DFT results

## Sc4HfNi5 in P4/mmm, (101) surface, 9.2 Å film
PBEsol results
E_surf: 2.04 J m-2

## Li2PbGeCl6 in R3, neutral Ge-on-Cl antisite (site 2 of 2), 40-atom cell, from the pure elements
PBEsol results
formation enthalpy: 4.29 eV

## Ba2Zn in I4/mcm
PBEsol results
theoretical band gap: 0.00 eV

## VNi6Si in #123
PBEsol results
DOS within ~0.4 eV of E_F: 0.838 states/eV per atom

## Ca4MgTe5 in R-3m, (11-20) surface, 6.6 Å film
r2SCAN results
ionization potential (IP): 4.19 eV

## Hg4S2SeTe in #25, neutral sulfur self-interstitial (S_i), 32-atom cell
r2SCAN results
greatest distance moved by any host atom: 1.222 Å

## Ba4Au5Ge3 in #8, neutral gold monovacancy (V_Au) (next to 3 Ge), 36-atom cell
PBEsol results
DOS within ~0.4 eV of E_F: 0.421 states/eV per atom

## RhCu2Al3 in #164
PBEsol results
formation energy: -0.53 eV/atom

## Y2Pt4InGa(10-10) slab in #164, 3.8 Å film
PET-OMAD-S (machine-learned potential) results
E_surf: 1.81 J m-2

## Ca3IrAl3Si2(10-10) slab in #189, 11.8 Å film
rev-vdW-DF2 results
theoretical band gap: 0.00 eV

## Zr2PdAl3 in #166, vanadium on the zirconium site, 1 in 8
PET-OMat-S (machine-learned potential) results
ΔE_sub: 1.18 eV

## Cu2Al in #63
MACE-MPA-0 (machine-learned potential) results
formation energy: -0.21 eV/atom
measured: Cu2Al (phase not stated): formation enthalpy = -16.5 kcal/mol, or -0.239 eV/atom (298 K)

## Rb2CrF5 in #123, selenium on the fluorine site (Se_F) (2-fold site), 1 in 20
r2SCAN results
total spin magnetic moment of the cell: 1 μ_B
largest local spin magnetic moment μ_spin: 2.517 μ_B

## CaLi4AsP in #10
PET-OMat-S (machine-learned potential) results
isotropic shear modulus μ (Hill approximation): 35.29 GPa
E_Hill: 82.62 GPa
maximum phonon frequency at Γ (simulation cell): 476.4 1/cm
energy relative to the composition-weighted average of CaLi4P2 and CaLi4As2 in their R-3m forms: 2.684 meV atom⁻¹
Poisson's ratio (Voigt–Reuss–Hill average): 0.171
v_L (polycrystal): 6.113 km/s

## Ga2GeO5 in #58, carbon on the gallium site (C_Ga) (5-fold site), 1 in 8
PBEsol results
remark: doubtful
total spin magnetic moment of the cell: 0.500 μ_B
largest local spin magnetic moment μ_spin: 0.084 μ_B

## Ta2MnSe4 in P-1, neutral Mn vacancy, 28-atom cell
PBEsol+DMFT results
largest long-lived d-shell local moment in the paramagnetic state: 4.088 μ_B
largest instantaneous d-shell moment m_inst: 4.168 μ_B